Calculated properties

Formula  Space group  Case  Functional  Remark  Result
ordered Mg0.25Zn0.75S0.25Te0.75  Pmm2, no. 25  -  SevenNet-0 (machine-learned potential)  -  formation energy -0.67 eV/atom
ordered NaBr0.75I0.25  I-42m, no. 121  -  r2SCAN+D3(BJ)-ATM  -  ⟨ε∞⟩ 2.322; isotropically averaged refractive index n(λ → ∞) 1.524; optical birefringence (extraordinary minus ordinary) 0.000
scandium monoselenide  F-43m, no. 216  -  SevenNet-0 (machine-learned potential)  -  formation energy -1.22 eV/atom
2H-vanadium diselenide  -  -  r2SCAN+rVV10  -  magnetic moment per atom 0.33 μB per atom
ScCu3Ga2O6  P-3m1  -  PBEsol  -  static εr 11.5
LaAg3In2  Cmmm, no. 65  -  r²SCAN  -  average volume per atom 22.7 Å3/atom
BaPd2P4  I4/mmm  -  r²SCAN  without LO-TO splitting  maximum zone-center phonon frequency (no LO-TO splitting) 483 cm⁻¹
Sr2BaAl  P4mm, no. 99  -  PBEsol  -  average volume per atom 42.2 Å3/atom
Ti4WCo3  P4/mmm, no. 123  -  MS0  -  DOS near EF (about ±0.2 eV) 0.926 states/eV per atom
Ti2SiSn  I-4m2  -  LDA  -  computed VBM–CBM gap 0.00 eV
Nb2FeMn  Fm-3m  -  r²SCAN  -  ρ 8.551 g cm⁻³; mean NN distance 2.654 Å; lattice parameter a 6.130 Å; ⟨dNN⟩ (Fe site, 8-fold coordination) 2.654 Å
Er2AsO2  I4/mmm  -  HSE06  -  computed VBM–CBM gap 0.00 eV
ZrTiPt2Si2  P-4m2  -4.5% biaxial strain in the (001) plane  PET-OMAD-S (machine-learned potential)  -  lowest zone-center optical phonon frequency (negative if imaginary) 103.4 cm⁻¹
YbWO4  Cmmm, no. 65  -  PET-OMat-S (machine-learned potential)  -  lowest zone-center optical phonon frequency (negative if imaginary) 52.24 cm⁻¹
PtNO2F6  Cmmm, no. 65  external pressure of 1.5 GPa  optB86b-vdW  -  DOS near EF (about ±0.2 eV) 0.672 states/eV per atom; spin polarization ratio near the Fermi energy -69.31 %; largest atomic spin magnetic moment 0.455 μ_B
Pd3Al2  I4/mmm, no. 139  -  SCAN+rVV10  -  average volume per atom 14.0 Å3/atom